Zr4CuAl in I422
functional: r2SCAN, for the best-conducting or the mean polarisation
remark: above a zero of ε1 at 0.12 eV that is too damped to count
energy of the lowest plasmon for the best-conducting or the mean polarisation: 15.80 eV

tetragonal Ir4Fe3 in I4/mmm, tetragonal, (103) face
functional: r²SCAN
surface energy: 2.70 J/m2

trigonal Rh2TcTi3 in P-3m1, trigonal, spin-orbit: if heavy
functional: r²SCAN
resistivity at 300 K of a square wire 8 nm wide in r2SCAN, with any correction for spin-orbit coupling: 36.1 μΩ cm

tetragonal VHfSi in I4/mmm, tetragonal
functional: r²SCAN
formation energy: -0.77 eV/atom

orthorhombic Tb2LaSe4 in Cmcm, orthorhombic
functional: r2SCAN+rVV10
remark: 4f moments left out
net magnetic moment: 0.00 μB/atom

cubic Cd2Pt6B in Fm-3m, cubic
functional: r²SCAN
volume: 15.3 Å³/atom

tetragonal Al2Zn2La in I4/mmm, tetragonal
functional: r²SCAN
formation energy: -0.51 eV/atom

monoclinic Mn3Se4O12 in P2_1/c, monoclinic
functional: r2SCAN+U
largest atomic moment: 4.19 μB
magnetisation: 0.00 T
lead of parallel spins over the best other order: -3 meV per magnetic atom

sinoite (disilicon dinitride oxide), element: O, hole: whole
functional: r2SCAN, with a whole hole
first inflection of the O K edge with a whole hole: 536.0 eV
first peak of the O K edge with a whole hole: 536.5 eV
cross-section at the first peak of the O K edge with a whole hole: 1.668 Mb
tallest peak of the O K edge with a whole hole: 536.5 eV

Nd5CoTe2 in I4/mcm
functional: r²SCAN
volume: 29.5 Å³/atom

cubic CoCu2O4 in Fd-3m, cubic
functional: r2SCAN+U
bulk modulus: 185 GPa

tetragonal W2Ta3 in I4/mmm, tetragonal, (110) face
functional: r2SCAN+rVV10
surface energy: 3.27 J/m2

tetragonal HgMgS2 in P-4m2, tetragonal
functional: strained cells' stresses (r2SCAN)
longitudinal modulus, as AMSET was given it: 82 GPa

monoclinic Sn3S4 in C2/m, monoclinic
functional: strained cells' levels (r2SCAN, without spin-orbit coupling)
holes' deformation potential: 2.4 eV

monoclinic CZSiS (Cu2ZnSiS4) in Pc, monoclinic, (010) face
functional: r²SCAN
surface energy: 0.37 J/m2

rhombohedral strontium metasilicate (SrSiO3) in R-3m, rhombohedral
functional: Boltzmann equation in r2SCAN
share of the lattice thermal conductivity that is tunnelling between modes at 300 K by the Boltzmann equation in r2SCAN: 6.47 %
ratio of the lattice thermal conductivity in r2SCAN at 300 K in the best direction to that in the worst: 1.2
lattice thermal conductivity in r2SCAN at 300 K in the worst direction: 7.60 W/(m K)
mean width of the phonons, as a share of their frequency, in r2SCAN at 300 K: 1.8 %
mean lattice thermal conductivity at 300 K by the Boltzmann equation in r2SCAN: 8.10 W/(m K)